First-principles data

compound, system, functional, remark, IR band intensity per simulation cell (electric field along the surface normal) [km/mol]
α-cristobalite SiO2(101) with a single-silanol density of 4.9 nm⁻², "band of the Si-O stretch of OH bonded to Si (the lower in wavenumber of 2 such; one mode per cell) at the reacting site before the step O-Mo(NMe2)3* → O-MoH(NMe2)2* + MeN=CH2 (earlier: Mo(NMe2)4 binds at O-H and loses NMe2 as HNMe2), slab model with a cell area of 1.6 nm²", rev-vdW-DF2, not checked against measurements, 18